Calculated properties

1. amorphous InGaZnO4 with a low mass density of 5.24 g cm⁻³, In atom (bonded to 5 O; 3.80 Å from the defect) at interstitial H (charge -1; as H on metal; nearest metals In at 1.8 Å, In at 1.9 Å, Zn at 2.8 Å, Zn at 3.0 Å and Zn at 3.3 Å): HSE06 on r2SCAN geometries (remark: such values missed their lab check, which had only other elements; a learned potential made the glass; usually not the lowest form at this charge; includes a lasting rearrangement of the glass; the sign means little, as η is near 1) ¹¹⁵In quadrupolar coupling constant C_Q -261 MHz
2. amorphous In-Ga-Zn oxide (In:Ga:Zn = 4:1:1), In atom (bonded to 6 O at 2.06 to 2.33 Å) (the higher in coupling of 2 such), defect-free, quenched sample 4: LAK on r2SCAN geometries (remark: such values missed their lab check, which had only other elements; a learned potential made the glass) ¹¹⁵In quadrupolar coupling constant C_Q 107 MHz
3. amorphous oxide with a metal composition of In:Ga:Zn = 10:1:1, In atom (bonded to 6 O at 2.05 to 2.28 Å), quenched structure 2, no defects: r2SCAN with semicore states (remark: such values missed their lab check, which had only other elements; a learned potential made the glass) ¹¹⁵In quadrupolar coupling constant C_Q -331 MHz
4. amorphous oxide with a metal composition of In:Ga:Zn = 2:1:1, In atom (bonded to 5 O; 3.12 Å from the defect) at interstitial H (charge -1; as H on metal; nearest metals Ga at 1.9 Å, In at 2.0 Å, Zn at 2.5 Å, In at 3.0 Å and In at 3.1 Å): LAK on r2SCAN geometries (remark: such values missed their lab check, which had only other elements; a learned potential made the glass; usually not the lowest form at this charge) ¹¹⁵In quadrupolar coupling constant C_Q 177 MHz
5. amorphous oxide with a metal composition of In:Ga:Zn = 5:1:6, In atom (with a share of the trapped electrons; neighbours O at 2.10, 2.23, 2.31 and 2.47 Å; nearest metal Zn at 2.65 Å; 2.6 Å from the defect) at interstitial H (charge -1; as a hydroxyl; nearest metals Zn at 2.5 Å, In at 2.6 Å, In at 2.6 Å, Ga at 2.7 Å and Zn at 2.9 Å): LAK on r2SCAN geometries (remark: such values missed their lab check, which had only other elements; a learned potential made the glass; it may ionize in a larger cell; metals trap two of the electrons, and in HSE06 such forms are almost never as stable as charge +1) ¹¹⁵In quadrupolar coupling constant C_Q -392 MHz, quadrupolar asymmetry parameter ηQ 0.30
6. amorphous In-Zn-O with In:Zn = 1:1, In atom (bonded to 4 O; to 6 O without the defect; 2.73 Å from the defect) at interstitial H (charge +1; as a hydroxyl; nearest metals In at 2.6 Å, In at 2.6 Å, In at 2.7 Å, In at 2.8 Å and In at 2.8 Å): r2SCAN (remark: such values missed their lab check, which had only other elements; a learned potential made the glass; includes a lasting rearrangement of the glass) ¹¹⁵In quadrupolar coupling constant C_Q 184 MHz, quadrupolar asymmetry parameter ηQ 0.41
7. amorphous oxide with a metal composition of In:Ga:Zn = 3:1:2, In atom (bonded to 6 O; to 5 O without the defect; 3.53 Å from the defect) at interstitial H (charge +1; as a hydroxyl; nearest metals Zn at 2.5 Å, Ga at 2.5 Å, In at 2.6 Å, In at 2.8 Å and In at 2.9 Å): r2SCAN (remark: such values missed their lab check, which had only other elements; a learned potential made the glass; the sign means little, as η is near 1) ¹¹⁵In quadrupolar coupling constant C_Q -130 MHz, quadrupolar asymmetry parameter ηQ 1
8. amorphous oxide with a metal composition of In:Ga:Zn = 1:4:1, In atom (bonded to 5 O; to 6 O without the defect; 3.71 Å from the defect) at interstitial H (charge -1; as a hydroxyl; nearest metals Ga at 2.4 Å, Ga at 2.5 Å, Ga at 2.9 Å, In at 3.1 Å and Ga at 3.3 Å): r2SCAN (remark: such values missed their lab check, which had only other elements; a learned potential made the glass; metals trap two of the electrons, and in HSE06 such forms are almost never as stable as charge +1) ¹¹⁵In quadrupolar coupling constant C_Q 254 MHz, quadrupolar asymmetry parameter ηQ 0.76
9. amorphous In-Ga-O with In:Ga = 2:1, In atom (bonded to 5 O at 2.08 to 2.29 Å), quenched structure 1, no defects: LAK on r2SCAN geometries (remark: such values missed their lab check, which had only other elements; a learned potential made the glass) ¹¹⁵In quadrupolar coupling constant C_Q -195 MHz
10. amorphous oxide with a metal composition of In:Ga:Zn = 2:2:1, In atom (bonded to 5 O at 2.10 to 2.26 Å), quenched structure 8, no defects: LAK on r2SCAN geometries (remark: such values missed their lab check, which had only other elements; a learned potential made the glass) ¹¹⁵In quadrupolar coupling constant C_Q 193 MHz
11. In2O3 in the amorphous state, In atom (bonded to 5 O at 2.08 to 2.24 Å), quenched structure 4, no defects: HSE06 on r2SCAN geometries (remark: such values missed their lab check, which had only other elements; a learned potential made the glass; the sign means little, as η is near 1) ¹¹⁵In quadrupolar coupling constant C_Q 118 MHz
12. amorphous In-Ga-Zn oxide (In:Ga:Zn = 1:3:6), In atom (bonded to 5 O; 3.83 Å from the defect) at an O vacancy (charge 0; the missing O was bonded to 2 Ga and 1 Zn; nearest metals Ga at 1.3 Å, Ga at 1.3 Å, Zn at 3.0 Å, Zn at 3.0 Å and Zn at 3.5 Å): r2SCAN (remark: such values missed their lab check, which had only other elements; a learned potential made the glass; includes a lasting rearrangement of the glass) ¹¹⁵In quadrupolar coupling constant C_Q 184 MHz, quadrupolar asymmetry parameter ηQ 0.71
13. amorphous In-Ga-O with In:Ga = 3:1, In atom (bonded to 5 O; 3.92 Å from the defect) at an O vacancy holding one H (charge +1; as H on metal; the missing O was bonded to 1 In and 2 Ga; nearest metals Ga at 1.7 Å, In at 2.2 Å, Ga at 2.4 Å, Ga at 2.7 Å and Ga at 3.5 Å): LAK on r2SCAN geometries (remark: such values missed their lab check, which had only other elements; a learned potential made the glass) ¹¹⁵In quadrupolar coupling constant C_Q 254 MHz
14. amorphous In-Ga-Zn oxide (In:Ga:Zn = 5:1:3), In atom (bonded to 5 O at 2.04 to 2.20 Å), defect-free, quenched sample 4: HSE06 on r2SCAN geometries (remark: such values missed their lab check, which had only other elements; a learned potential made the glass) ¹¹⁵In quadrupolar coupling constant C_Q 435 MHz